Simulation summary

* BaTiAs2 (space group P63/mmc), +2.4% (0001) biaxial strain: DFT-r2SCAN lowest optical phonon frequency at Γ (imaginary shown as negative) 64.62 cm-1
* Y3InO (space group Pm-3m): DFT-HSE06 lowest optical phonon frequency at Γ (imaginary shown as negative) 113.6 cm-1
* CuCdAlS3 (space group Cm), +1% (001) biaxial strain: DFT-PBEsol lowest optical phonon frequency at Γ (imaginary shown as negative) 59.92 cm-1
* titanium diselenide (TiSe2) (space group Pbcn), -1.6% (001) biaxial strain: DFT-r2SCAN lowest optical phonon frequency at Γ (imaginary shown as negative) 71.18 cm-1
* Mg2HgZn3O6 (space group P3m1): DFT-r2SCAN lowest optical phonon frequency at Γ (imaginary shown as negative) 18.47 cm-1
* InSn3 (space group I4/mmm): DFT-PBEsol lowest optical phonon frequency at Γ (imaginary shown as negative) 46.89 cm-1, phonon-limited in-plane resistivity ρ_ab at 300 K 17.17 uOhm cm, c-axis resistivity due to electron-phonon scattering at 300 K 14.11 uOhm cm, electron-phonon coupling strength λ 1.417, mean free path l_e of conduction electrons at 300 K 5.066 nm
* MgNiTh2N4 (space group Pmm2), [001]–[100] shear strain: +4.5%: DFT-PBEsol lowest optical phonon frequency at Γ (imaginary shown as negative) 67.39 cm-1
* Si3N (space group P6322): MACE-MPA-0 (machine-learned potential) lowest optical phonon frequency at Γ (imaginary shown as negative) -359.9 cm-1